When Ba2YNpO6 (C2/m, no. 12) is calculated with r2SCAN+U, the neptunium 5f occupation number per atom is 3.6, the centroid of the occupied Np 5f PDOS (E_VBM = 0) is -1.77 eV, the oxygen 2p occupation number per atom is 4.9 and the centroid of the occupied O 2p PDOS (E_VBM = 0) is -2.93 eV.
When Cs2CaP4O12 (I-4, no. 82) is calculated with HSE, the theoretical direct gap E_g^dir is 7.53 eV and the theoretical electronic band gap E_g with SOC included is 7.47 eV.
We ran r2SCAN+rVV10 on silver(I) tricyanomethanide (Ima2, no. 46) and found that its shear modulus μ is 4.2 GPa, its Young's modulus of elasticity is 12.1 GPa, its Poisson's ratio (μ) is 0.43, its theoretical density is 2.77 g cm⁻³, its bulk modulus is 21.3 GPa and its universal elastic anisotropy (A_U) is 8.7.
When Mn2FeSi (Pmmm, no. 47) is calculated with r²SCAN, the V_zz(Fe) is -4.26 ×10²¹ V/m², the EFG asymmetry parameter η at the Fe site is 0.12, the V_zz(Si) is 0.74 ×10²¹ V/m² and the EFG asymmetry parameter η at the Si site is 0.81.
We ran r²SCAN on MgCu3Ga3 (R-3, no. 148) and found that its interband part of Im ε(ω) at a photon energy of 3 eV is 22 and its interband part of Im ε(ω) at a photon energy of 5 eV is 6.0.
When dicopper sulfide (Pn-3m, no. 224) is calculated with r²SCAN, the V_zz(Cu) is -10.8 ×10²¹ V/m², the EFG asymmetry parameter η at the Cu site is 0.00, the absolute value of eQV_zz/h at the copper nucleus is 57.3 MHz, the highest Cu NQR frequency is 28.7 MHz and the V_zz(S) is 0.00 ×10²¹ V/m².
We ran HSE on Ba2Ca2Bi2S (I4/mmm) and found that its theoretical direct gap E_g^dir is 0.99 eV, its theoretical electronic band gap E_g with SOC included is 0.43 eV and its theoretical smallest direct gap including spin–orbit coupling (SOC) is 0.43 eV.
When Eu2B5O9Br (Pnn2, no. 34) is calculated with r²SCAN, the europium 5d occupation number per atom is 0.8, the centroid of the occupied Eu 5d PDOS (E_VBM = 0) is -6.44 eV, the europium 4f occupation number per atom is 7.0, the centroid of the occupied Eu 4f PDOS (E_VBM = 0) is -0.14 eV, the boron 2p occupation number per atom is 1.0 and the centroid of the occupied B 2p PDOS (E_VBM = 0) is -9.41 eV.
When Sr3Sc2HfAs6 (C2/m) is calculated with r2SCAN+rVV10, the mean interband ε″ (800–2500 nm) is 13.
We ran r2SCAN+U on Mg2FeWO6 (P21/c) and found that its average Bader volume per Mg atom is 4.9 Å3, its average Bader volume per Fe atom is 9.7 Å3, its average Bader volume per W atom is 8.4 Å3 and its average Bader volume per O atom is 12.9 Å3.
When BiSc2SbO8 (Cmmm) is calculated with r²SCAN, the electron effective mass is 0.35 m0.
We ran r2SCAN+U+rVV10 on cubic caesium manganese chloride and found that its theoretical direct band gap deformation potential ∂E_g,dir/∂ln V is -2.99 eV, its d ln M/d ln V is 0.11 and its bulk modulus is 37.7 GPa.
When Sm2Ti2O5S2 (I4/mmm) is calculated with r²SCAN, the electron effective mass is 0.92 m0.
We ran r2SCAN+rVV10 on Ag2PTeSe4 (P1, no. 1) and found that its shortest P–Se distance is 2.26 Å, its shortest Te–Se distance is 2.52 Å and its shortest Ag–Se distance is 2.62 Å.
When Ca2Au3 (Cmcm, no. 63) is calculated with r²SCAN, the mean net atomic charge of Ca from Bader analysis is 1.44 e and the mean net atomic charge of Au from Bader analysis is -0.96 e.
We ran r2SCAN+U on Rb4Cu3HgF12 (Im-3m, no. 229) and found that its shortest Cu–F distance is 1.92 Å, its shortest Hg–F distance is 2.28 Å and its shortest Rb–F distance is 2.97 Å.